Calculated properties

crystal & space group & theory & formation energy [eV per atom] \\
\hline
Pt2AuZn6 & Immm & r2SCAN meta-GGA & -0.33 \\